Al3AuHf2 [R-3m], (11-20)-plane biaxial strain: +1.2%
functional: DFT-LDA
cell volume per atom: 17 Å3/atom

Mn3Cs2O4 [C2/c]
functional: PBE+U
cell volume per atom: 19 Å3/atom